First-principles data

[r2SCAN] HfTiC (space group C2/m), dilute Pb dopant: heat of solution of Pb = 3.35 eV, heat of solution of Pb at saturation = 4.00 eV, change of volume by one atom of Pb = 6.2 Å³